## the gas-phase dissociative ionization e⁻ + Zn(OH)(dmap) → Zn(dmap) + OH⁺ + 2 e⁻, dmap: 1-dimethylamino-2-propoxo
r2SCAN-D4//ωB97X-D3(BJ) results
remark: not checked against measurements
thermochemical threshold E_th(0 K): 17.19 eV